3R-WSe2 (R3m)
functional: DFT-HSE06
calculated band gap: 1.54 eV
measured: WSe2 (2H, P63/mmc): band gap = 1.2 eV (bulk, indirect)

CoNiSn₂ (P3̄m1)
functional: HSE03+SOC
calculated band gap: 0.00 eV

CsAcSe2 (P63/mmc)
functional: DFT (LDA)
calculated band gap: 2.25 eV

N₄V₃W (P3m1)
functional: HISS+SOC
calculated band gap: 0.00 eV